Simulation summary

formula  space group  case  theory  remark  result
ZrSi2  Cmcm  Mo migration by the vacancy mechanism, on Zr's site, paired with a vacancy of Zr, axes c < a < b  r²SCAN  -  Bader charge of Mo (at the transition state) 0.14 e; magnetic moment of Mo (at the transition state) 0 μB; relaxation volume (at the transition state) 0.3 Å³; shortest Mo-Si distance (at the transition state) 2.36 Å
InGaZnO4  P2/m  rhenium incorporated on the gallium sublattice, Ga and Zn ordered in rows, charge +2, spin 1, about Cs symmetry, nucleus: Re with 5 O at 1.81 to 2.10 Å, part of the defect and with the most spin  r²SCAN on HSE06 geometries  -  net spin on the atom (in its Voronoi cell) 1.387 electrons
amorphous In-Ga-Zn-O (In:Ga:Zn = 3:1:2)  -  H atom (of a hydroxyl; nearest O at 1.041 and 1.46 Å; its O has Ga at 1.92 Å (which has 4 O), In at 2.24 Å (5 O), In at 2.27 Å (6 O)) at interstitial H (charge -1; as a hydroxyl; nearest metals Ga at 2.3 Å, Zn at 2.5 Å, In at 2.6 Å, In at 2.8 Å and Zn at 2.8 Å)  HSE06 on r²SCAN geometries  such values missed their lab check, which had only other elements; a learned potential made the glass; it may ionize in a larger cell; metals trap two of the electrons, and in HSE06 such forms are almost never as stable as charge +1  quadrupole coupling C_Q of ²H 0.116 MHz; field-gradient asymmetry η 0.09
clean monoclinic HfO2(001) surface  -  C atom (bonded to 3 H and Si; one of 5 alike) of intact adsorbed SiMe3(NHSiMe3), adsorbed at an areal density of 0.95/nm²  PBEsol ΔSCF on r²SCAN+rVV10 geometries  not checked against measurements; the surface is metastable, as it has a lower form; at best metastable, as a reacted form is lower; a bond of the surface opens  core-level C 1s binding-energy shift (relative to C bonded to 3 H and Si in gaseous SiMe3(NHSiMe3)) -0.02 eV
wurtzite GaN  P63mc  Al on Ga's site next to interstitial N, charge +1, Cs symmetry, local vibrational mode: the 3rd highest of 6  HSE06 at r²SCAN's lattice  may lie within the host's longitudinal optical band  harmonic wavenumber 760 cm-1
hydroxylated rutile SnO2(110) with 4.7 terminal and 4.7 bridging OH per nm²  -  W atom (in F5W; bonded to 5 F, and to O of the surface) of the adsorbed product of the step O-H* + WF6 → O-WF5* + HF, adsorbed at an areal density of 0.78/nm²  r²SCAN ΔSCF on r²SCAN+rVV10 geometries  not checked against measurements; the product may have lower forms; less sure for a transition metal in a compound  initial-state part of the W 4f7/2 shift (relative to W bonded to 6 F in gaseous WF6) -1.65 eV
second transition state in the aqueous cleavage of the Si-Si bond of Si(OH)3-SiH2PH2 (a cluster model of phosphorus-doped silicon) by water  -  3 further explicit waters, in pure water, associative path; at this point: Si-Si breaks and H transfer  ωB97M-V/SMD//B3LYP-D4  -  Si-Si Wiberg bond order (bond to the leaving group) 0.31; intrinsic atomic orbital charge on the central Si 1.82 e; intrinsic atomic orbital charge on the leaving Si -0.15 e
clean (111) surface of copper  -  band of the symmetric Cu-C stretch of C bonded to three Cu and O (mixed with the motion of the slab's own bonds; skeletal bend at Cu bonded to C and 9 Cu; one mode per cell) at the reacting site after the step Mo(CO)6 → Mo(CO)5* + CO*, 0.9 nm² supercell  r²SCAN+rVV10  the product may have lower forms  mean length of the stretching bonds 2.016 Å; Cartesian force constant between the bond's two atoms (along the bond) 1.6 eV/Å²; share of the named motion in the band 31 %
extra O atom at an interstitial site in an Ru(0001)/a-HfO2/Ru(0001) sandwich  -  interface 1, 3.0 Å from the electrode's surface plane, 10.5×10¹³ /cm²  r²SCAN  one site in one model; includes another atom's leaving its site  number of Bader electrons that the electrode gains from the defect -0.92; Bader charge of the O atom -1.24 e; length of the O atom's shortest bond, to Hf 1.920 Å
wurtzite AlN  P63mc  nickel incorporated on the aluminum sublattice, Q = -2, S = 1/2, point group ~Cs  DD-PBE0 on HSE06 geometries  -  net spin on all the Al atoms -0.01 electrons; net spin on all the N atoms 0.04 electrons; net spin on all the Ni atoms 0.97 electrons
fluorinated wurtzite ZnO(10-10) with 11.9 F/nm²  -  ligand transfer F* + Al(NMe2)3 → NMe2* + AlF(NMe2)2, which hands NMe2 to a top Zn atom (originally bonded to 4 F and 1 O), surface unit cell of 1.34 nm²  rev-vdW-DF2//r²SCAN+rVV10  r2SCAN+rVV10 missed its lab check on barriers; a lower path may exist; a more strongly bound state lies off this path; its electronic state is in doubt; the surface is metastable, as it has a lower form  overall barrier (largest rise from any state to a later one, desorption included) 1.36 eV
HfZrO4  Pc  magnesium incorporated on the hafnium sublattice neighboring tungsten incorporated on the hafnium sublattice, polar orthorhombic phase, Hf and Zr in alternate (001) planes, charge -2, spin 1, about C1 symmetry, nucleus: Hf with 7 O at 2.05 to 2.25 Å, 3.53 Å from the atom with the most spin  DD-PBE0 on HSE06 geometries  hardly checked against measurements for such a metal; the isotropic part lacks core polarization  isotropic ¹⁷⁷Hf hyperfine coupling a 4.26 MHz; axial ¹⁷⁷Hf hyperfine coupling b (A∥ = a + 2b) 0.28 MHz
a 2-atom Ta cluster on bare Ge(100), with buckled dimers (p(2×2))  -  lowest form found, including any reaction with the surface  r²SCAN+rVV10  an atom lies within the surface; the lowest form lies wholly beneath the top layer; it reacts with the surface, and a lower structure may well be missing  shortest Ta-Ta distance within the cluster 3.48 Å; net Hirshfeld spin moment on the cluster 0.1 μB; adhesion energy against the free cluster frozen in this shape (positive if bound) 13.00 eV
polar orthorhombic (Pca21) Hf0.25Zr0.75O2 with Y on 6.25% of the cation sites and compensating vacancies on 1.56% of the O sites  -  stress-free, one quasi-random Zr23Hf7Y2O63 cell, single domain, axis 1 the long one and 3 along the polarization as counted from fluorite  PBEsol  not checked against measurements  elastic constant C44 78 GPa; elastic constant C55 75 GPa; elastic constant C66 109 GPa
H_i near SiO2/4H-SiC on the polar (0001) and (0001̄) faces (model 3)  -  d = 2.0 Å into a-SiO2, interface 2 (4H-SiC C face, (000-1)), 1C bonded at charge +1, 1C bonded at charge -1  HSE06  one site in one model; its depth differs with its charge  net spin moment (charge state -1) 0.00 μB; length of the H atom's shortest bond, to C (charge state -1) 1.090 Å; intrinsic atomic orbital (IAO) charge of the H atom (charge state -1) 0.20 e
amorphous In-Ga-Zn oxide (In:Ga:Zn = 3:1:1)  -  O atom (bonded to 4 In; 2.86 Å from the defect) at interstitial H (charge -1; as a hydroxyl; nearest metals Ga at 2.4 Å, Zn at 2.5 Å, In at 2.6 Å, In at 2.8 Å and In at 2.9 Å)  HSE06 on r²SCAN geometries  such values missed their lab check; a learned potential made the glass; it may ionize in a larger cell; metals trap two of the electrons, and in HSE06 such forms are almost never as stable as charge +1; includes a lasting rearrangement of the glass; the sign means little, as η is near 1  quadrupole coupling C_Q of ¹⁷O 2.87 MHz